{"formula": "Ni at the Σ17 (530)/[001] STGB of body-centered cubic Mo", "case": "solute on the Mo site 0.5 Å away from the interface plane, boundary area of 0.87 nm² per solute atom", "xc": "r2SCAN meta-GGA", "remark": "this method missed its lab check", "E_seg relative to a substitutional site in bulk Mo (negative if bound) [eV]": -1.28}
{"formula": "the reactant complex of the gas-phase ligand exchange RhCl3 + SiH(CH3)3 → RhHCl2 + SiCl(CH3)3", "case": "singlet", "xc": "r2SCAN-D4//ωB97X-D3(BJ)", "remark": "not checked against measurements; a ground state's spin is unsure", "ΔH(298 K) relative to separated reactants [kJ/mol]": -145.9}
{"formula": "InAs", "sg": "F-43m", "case": "pulled along [100] under a steady isostatic pressure of 4 GPa, otherwise free to deform, stress and strain zeroed after pressurization", "xc": "r2SCAN meta-GGA", "σ_true (tension, ε = 15%) [GPa]": 9.92, "σ_true (tension, ε = 17.5%) [GPa]": 11.7, "σ_true (tension, ε = 20%) [GPa]": 13.4}
{"formula": "clean (110) surface of GaAs", "case": "reaction Ga(CH3)3(g) → Ga(CH3)2* + CH3* (dissociative adsorption; Ga(CH3)2 goes to the As atom and CH3 to the In atom) at two bonded surface atoms (bare In and bare As), in-plane supercell area 1.35 nm²", "xc": "rev-vdW-DF2//r2SCAN+rVV10", "remark": "not checked against measurements", "product energy referenced to the separated reactants [eV]": -0.92}
{"formula": "Ti(0001) with 3.4×10¹⁴ cm⁻² Cl adsorbed on the terrace", "case": "etch step *TiCl2 + *Cl → TiCl3(g) (the Ti is an adatom, and takes Cl from the terrace), 1.19 nm² slab cell", "xc": "rev-vdW-DF2//r2SCAN+rVV10", "remark": "not checked against measurements; its electronic state is in doubt; r2SCAN+rVV10's magnetism here may be an artefact", "forward barrier measured from an intermediate [eV]": 0.74, "reverse reaction barrier with an intermediate as the initial state [eV]": 0.43}
{"formula": "zinc blende InP", "sg": "F-43m", "case": "defect pair of magnesium replacing indium and sulfur replacing phosphorus (Mg_In–S_P), q = 0", "xc": "r2SCAN meta-GGA", "remark": "such values missed their lab check, which had only other elements; one k-point can split like atoms by about 0.3 eV", "initial-state chemical shift of the P 2p binding energy with respect to the defect-free host, averaged over 3 atoms located 3.2 Å from the center of the defect [eV]": -0.45, "initial-state chemical shift of the In 3d binding energy with respect to the defect-free host, averaged over 3 atoms located 3.3 Å from the center of the defect [eV]": 0.42, "initial-state chemical shift of the In 3d binding energy with respect to the defect-free host, averaged over 6 atoms located 4.4 Å from the center of the defect [eV]": -0.08, "initial-state chemical shift of the P 2p binding energy with respect to the defect-free host, averaged over 2 atoms located 5.2 Å from the center of the defect [eV]": 0.11}
{"formula": "the gas-phase abstraction Co(EtCp)2 + CH3 → Co(cyclo[C(CHCH3)CHCHCHCH])(EtCp) + CH4", "xc": "r2SCAN-D4//ωB97X-D3(BJ)", "remark": "the same calculation in ωB97M-V missed its lab check on activation energies", "activation enthalpy ΔH‡ at 298 K for the triplet pathway from isolated reactants [kJ/mol]": 10.3}
{"formula": "(001) facet of monoclinic HfO2 hydroxylated to 7.6 bridging OH sites per nm²", "case": "band of the antisymmetric Hf-O stretch of OH bonded to two Hf (mixed with the symmetric Hf-O stretch of OH bonded to two Hf; Hf-O stretch of OH bonded to two Hf; 2 modes per cell) at the reacting site after the step O-H* + O-HfCl3* → (O)2HfCl2* + HCl (earlier: HfCl4 binds at O-H and loses Cl as HCl; one surface proton had also moved), 1.1 nm² per periodic cell", "xc": "r2SCAN+rVV10", "remark": "not checked against measurements; the product may have lower forms; less sure, as it couples to atoms that were held", "out-of-plane IR intensity per cell [km/mol]": 8.7}
{"formula": "gas-phase dissociation Pd(NH2)(hfac) → Pd(hfac) + NH2", "case": "hfac: hexafluoroacetylacetonato", "xc": "r2SCAN-D4//ωB97X-D3(BJ)", "remark": "not checked against measurements", "energy required to break the bond at T = 0 K [eV]": 2.25}
{"formula": "bare Rh(111)", "case": "ordered monolayer of the phosphonic acid C6H7O3P (R-PO(OH)2 → RPO3H* + ½ H2, R = phenyl), 4.6 molecules per nm², 2 per cell", "xc": "rev-vdW-DF2", "remark": "not checked against measurements", "per-molecule reaction energy ΔEr (from the uncoated surface and gaseous reactant, ΔEr < 0 favorable) [eV]": -1.75, "areal reaction energy ΔE/A (uncoated surface and gas as reference, ΔE < 0 favorable) [eV/nm²]": -8.0, "work function Φ of the uncoated substrate [eV]": 5.46}
{"formula": "migration of the Cl atom deeper into IrSi at its Si-terminated (011) surface", "case": "axes b < a < c, 1.3 Cl atoms/nm², from its most stable site up to 2.15 Å deep to that 2.15 to 4.3 Å deep", "xc": "r2SCAN+rVV10 on rescaled rev-vdW-DF2 geometries", "remark": "not checked against measurements; a host atom moved far off its site; metastable, as a structure with a displaced host atom lies over 1 eV lower; a whole plane shifted sideways, so it may depend on the slab's size; a lower minimum on the outer side makes the barrier from there higher; the saddle leads to a state with a displaced host atom; not the effective barrier, as the route passes a lower minimum that would trap the atom", "saddle-point energy relative to the initial site, ZPE not included [eV]": 0.74}
{"formula": "a-InGaZnO (In:Ga:Zn = 1:3:2)", "case": "O atom (of a hydroxyl; neighbours Zn at 2.00 Å (which has 5 O), In at 2.26 Å (4 O); H at 0.965 Å; 0.97 Å from the defect) at interstitial H (charge -1; as a hydroxyl; nearest metals Ga at 2.4 Å, Zn at 2.4 Å, In at 2.7 Å, Ga at 3.0 Å and Ga at 3.0 Å)", "xc": "HSE06 on r2SCAN geometries", "remark": "such values missed their lab check; a learned potential made the glass; metals trap two of the electrons, and in HSE06 such forms are almost never as stable as charge +1", "oxygen-17 quadrupolar coupling C_Q [MHz]": -7.13, "quadrupole asymmetry parameter η": 0.33}
{"formula": "hydroxylated hexagonal La2O3(0001), with 10.0 OH per nm²", "case": "reaction O-H* + InMe3 → O-InMe2* + CH4 (first ligand exchange), 1.20 nm² cell", "xc": "transition-state theory on r2SCAN+rVV10", "remark": "this method missed its lab check on barriers", "log10 k (s⁻¹) for barrier crossing from the adsorbed state, 100 °C": 3.4, "log10 k (s⁻¹) for barrier crossing from the adsorbed state, 200 °C": 5.3, "log10 k (s⁻¹) for barrier crossing from the adsorbed state, 300 °C": 6.5, "log10 k (s⁻¹) for barrier crossing from the adsorbed state, 400 °C": 7.3}
{"formula": "single Ag adatom on bare rutile TiO2(110)", "xc": "DFT (PBEsol)", "remark": "the same calculation in r2SCAN+rVV10 missed its lab check on barriers; the search for paths was incomplete; a saddle lies slightly off the traced path; depends on the slab's thickness", "lowest hopping diffusion barrier [eV]": 0.209, "activation energy for adatom hopping in the second easiest direction [eV]": 0.518}
{"formula": "gas-phase ion-pair formation e⁻ + Fe(CO)4(NMe3) → Fe(CO)3(NMe3)⁻ + CO⁺ + e⁻", "xc": "ωB97M-V//ωB97X-D3(BJ)", "remark": "not checked against measurements; the double hybrid and the other functionals disagree; spin-contaminated", "0 K thermochemical limit for the reaction [eV]": 14.63}
{"formula": "a-InGaO (In:Ga = 2:1)", "case": "In atom (bonded to 6 O; 2.86 Å from the defect) at interstitial H (charge -1; as a hydroxyl; nearest metals Ga at 2.4 Å, In at 2.5 Å, In at 2.6 Å, In at 2.6 Å and In at 2.9 Å)", "xc": "LAK on r2SCAN geometries", "remark": "such values missed their lab check, which had only other elements; a learned potential made the glass; it may ionize in a larger cell; metals trap two of the electrons, and in HSE06 such forms are almost never as stable as charge +1", "nuclear quadrupole interaction constant C_Q(¹¹⁵In) [MHz]": 196}
{"formula": "the first transition state in the aqueous cleavage of the Ge-Si bond of GeH2(OH)-SiH3 (a cluster model of SiGe) by water (helped by NH3)", "case": "3 further explicit waters, etchant at 1 mol/L, direct path with no adduct; at this point: Ge-O forms, Ge-Si breaks and H transfer", "xc": "B3LYP-D4/C-PCM", "r(Ge–Si_leaving) [Å]": 3.425, "imag. freq. (abs. value) [cm^-1]": 65, "length of the forming Ge–O bond [Å]": 1.842, "angle between the forming bond and the leaving-group bond [deg]": 173}
{"formula": "SiHCl3* → SiCl3* + H* over Si-terminated NbSi2(10-12) in the presence of 3.9 CH3O per nm²", "case": "slab cell with a surface area of 1.53 nm²", "xc": "r2SCAN+rVV10//rev-vdW-DF2", "remark": "the same calculation in rev-vdW-DF2 missed its lab check on clean surfaces' barriers; the saddle is mainly another motion than the bond's breaking; the clean surface's value is doubtful", "transition-state energy relative to that on the clean surface, both referenced to the gas phase [eV]": 0.03}
{"formula": "(101) face of alpha-cristobalite SiO2 with 2.4 O-bound trimethylsilyl groups and 2.4 OH groups per square nanometre", "case": "O atom (in Cl2OS; bonded to S, and to Si of the surface) of reacted SOCl2 (turned into CH3Cl2OS (with CH3 from the slab, on Si)), coverage = 0.61/nm2", "xc": "r2SCAN ΔSCF on r2SCAN+rVV10 geometries", "remark": "its lab check passed, but had no case like this; one of several forms of this termination; other products may be lower", "BE(O 1s) relative to E_vac of the surface prior to adsorption (single-line experimental calibration) [eV]": 536.60, "O 1s chemical shift referenced to the substrate's own O 1s line [eV]": -0.67, "initial-state contribution to the substrate-referenced oxygen 1s binding-energy shift [eV]": 0.27, "screening component of the substrate-referenced oxygen 1s binding-energy shift [eV]": -0.94}
{"formula": "HCl-covered tetragonal SrTiO3(001), SrO-terminated, at 5.0 HCl per nm², starting from the bare surface", "case": "1.21 nm² slab cell", "xc": "rev-vdW-DF2//r2SCAN+rVV10", "remark": "a rebuilt layer, which a real surface needn't reach", "vacuum potential energy step change from the unmodified surface, relative to the deep-slab potential [eV]": 2.48}
{"formula": "clean Al(111) single-crystal surface", "case": "ordered monolayer of the thiol C6H6S (R-SH → RS* + ½ H2, R = phenyl), 4.15 molecules per square nanometre, with 2 in the computational cell", "xc": "rev-vdW-DF2", "remark": "this kind of calculation missed its lab check", "z_max(molecules) − z_max(uncoated surface), excluding H atoms [Å]": 5.7}
{"formula": "a-InGaZnO4 (cooling rate 3 K/ps)", "case": "O atom (neighbours In at 2.03 Å (which has 5 O), In at 2.13 Å (5 O), In at 2.20 Å (6 O); 2.76 Å from the defect) at an O vacancy (charge +2; the missing O was bonded to 1 In and 1 Ga; nearest metals In at 2.3 Å, Zn at 2.9 Å, Ga at 3.1 Å, In at 3.2 Å and In at 3.3 Å), 1 eV line broadening, absolute energy scale set by the measured peak of ZnO", "xc": "LAK with a full core hole on r2SCAN geometries", "remark": "such values missed their lab check; a learned potential made the glass; includes a lasting rearrangement of the glass", "O K-edge XAS peak position (5th of 5 peaks) [eV]": 545.7}
{"formula": "(-111)-oriented monoclinic ZrO2 after surface hydroxylation (4.5 × 10¹⁴ OH/cm² in bridging sites)", "case": "Cl atom (bonded to Zr of the surface; accepting an H bond from O) of intact adsorbed Si(nPr)Cl3, coverage = 0.75/nm2", "xc": "PBEsol ΔSCF on r2SCAN+rVV10 geometries", "remark": "not checked against measurements; partly dissociated, with a bond stretched by over 18%; at best metastable, as a reacted form is lower; a bond of the surface opens", "core-level Cl 2p3/2 binding-energy shift relative to Cl bonded to Si in gaseous Si(nPr)Cl3 [eV]": -2.92}
{"formula": "uncovered (0001) face of ruthenium", "case": "loss peak (mostly the C-H stretch of CH3 bonded to N; the lower in wavenumber of 2 such) in the infrared difference spectrum (after less before, reacting groups only, field normal to the surface, 20 cm-1 line width) of the step SiMe3* → SiMe2* + Me* (earlier: SiMe3(NMe2) dissociates at its bond to NMe2), 1.0 nm² per periodic cell", "xc": "r2SCAN+rVV10", "remark": "such values missed their lab check in r2SCAN+rVV10; the product may have lower forms", "harmonic normal-mode frequency [cm^-1]": 2815}